First-principles data

| compound | space group | case | method | result |
|---|---|---|---|---|
| ScCl2Br | C2/m | - | optB88-vdW | formation energy from the elements -2.54 eV per atom |
| OsK2Br6 | I4/m, #87 | - | HSE06 | largest single-site spin moment (m_max) 1.636 Bohr magnetons |
| NiPd3S4 | P42/m, #84 | neutral Ni monovacancy, calculated in a cell of 32 atoms | HSE06 | calculated widest band gap in the vicinity of the Fermi level 0.399 eV; calculated electronic gap between occupied and empty levels 0.000 eV; largest single-site spin moment (m_max) 0.000 Bohr magnetons |
| AlInGa2PSb3 | Pm | - | PBEsol | bulk modulus B0 54 GPa |
| orthorhombic CdP2 | - | Ni on the P site (site 2 of 2), on 1 of 16 sublattice sites | r²SCAN | energy of substitution 1.95 eV |
| MgPd7Sb2As2 | C2/m | (001) surface, 15.0 Å film | v2-sregTM | density of states within about 0.2 eV of the Fermi energy 0.492 states/eV per atom |
| AgRbS3 | - | (001) film, thickness t ≈ 10 Å (ordered-cell indices), O substitution at the outermost S sites | PBEsol | electron affinity χ 3.03 eV |
| ordered Cd0.6Zn0.4Se0.8Te0.2 | Cm, #8 | neutral Cd monovacancy (site 3 of 3), calculated in a cell of 30 atoms | PBEsol | calculated electronic gap between occupied and empty levels 0.000 eV |
| Zn2Au2Ni | - | (001) film, thickness t ≈ 11 Å (ordered-cell indices), Mg substitution at the outermost Zn sites | PBEsol | density of states within about 0.2 eV of the Fermi energy 0.455 states/eV per atom |
| PtNb | - | (100) film, around 9 angstroms thick, outermost niobium swapped out for vanadium | r²SCAN | total magnetic moment per atom 0.58 Bohr magnetons per atom |
| GaRuF6 | R-3, #148 | neutral Ga-on-Ru antisite defect, calculated in a cell of 32 atoms | r²SCAN | net magnetic moment of the simulation cell (spin only) 3 Bohr magnetons; largest single-site spin moment (m_max) 0.731 Bohr magnetons |
| AlAg7 | P4/mmm, #123 | neutral Ag monovacancy (site 3 of 4), 32-site supercell, μ_Ag at the Ag-rich limit | r²SCAN | formation enthalpy 0.85 eV |